First-principles data

formula & space group & theory & result \\
\hline
B20 ReSi & - & the bands' velocities (r2SCAN, with PBEsol's spin-orbit correction) & Drude plasma frequency calculated with r2SCAN 3.31 eV \\
NiPrP & P6$_3$/mmc & r2SCAN meta-GGA & Drude plasma frequency calculated with r2SCAN 3.07 eV; ρ(300 K) for 8 nm × 8 nm wire from r2SCAN 52.5 uOhm cm; electrical resistivity due to phonon scattering at 77 K, calculated with Ziman's formula and the r2SCAN functional 7.88 uOhm cm; τ$_{Drude}$ (300 K, r2SCAN) 9.8 fs; phonon-limited TCR at room temperature 0.369 % per K; resistivity anisotropy ρ$_{max}$/ρ$_{min}$ (r2SCAN) 3.82 \\